Calculated properties

Within rVV10, Bi₃SbS₄Br₄ (P1) is found to have an enthalpy of formation of -0.72 eV/atom.

Within AM05, In₃GaAsN₂Sb (Cm) (remark: doubtful: it includes the strain energy of another functional's geometry) is found to have an enthalpy of formation of 0.01 eV/atom.

Within SCAN, Ca₂BiNbO₆ (R3̄) (remark: doubtful: it includes the strain energy of another functional's geometry) is found to have an enthalpy of formation of -2.70 eV/atom.

Lu2S2BrI (Pmm2) was studied in r2SCAN+D3(BJ), where its enthalpy of formation equals -2.28 eV/atom.

Within HSE, V₄ZnC₂P (P6̄m2) is found to have an enthalpy of formation of -0.67 eV/atom.

Sr₂AuO₄ (I4/mmm) was studied in GGA-PBEsol, where its enthalpy of formation equals -1.72 eV/atom.

ZrTaFe₂ (P4/mmm) was studied in RPA@PBEsol (remark: doubtful: it includes the strain energy of another functional's geometry), where its enthalpy of formation equals -0.15 eV/atom.

Within GGA-PBEsol, CrAu₂ (P6₃/mmc) (remark: not the ground state) is found to have an enthalpy of formation of 0.35 eV/atom.

Within r²SCAN, SnHfSi2O8 (Cmmm) is found to have an enthalpy of formation of -2.67 eV/atom.

Within MS2, PdAuAgSn (I4̄m2) (remark: doubtful: it includes the strain energy of another functional's geometry) is found to have an enthalpy of formation of -0.26 eV/atom.

Cs₂Na₃LiBiAs (Pm) was studied in PBEsol+D3, where its enthalpy of formation equals -0.49 eV/atom.

Within mBEEF, LaScInN₃ (Imm2) is found to have an enthalpy of formation of -1.05 eV/atom.

Within RPA@r2SCAN, MgYScHfO6 (R3) is found to have an enthalpy of formation of -3.63 eV/atom.

Sr₆Te₃S₂Se (C2) was studied in GGA-PBEsol, where its enthalpy of formation equals -1.91 eV/atom.

PbHg2Zn2Se5 (I-4m2) was studied in vdW-DF-cx, where its enthalpy of formation equals -0.32 eV/atom.

Mg2PdAg (Fm-3m) was studied in BEEF-vdW, where its enthalpy of formation equals -0.47 eV/atom.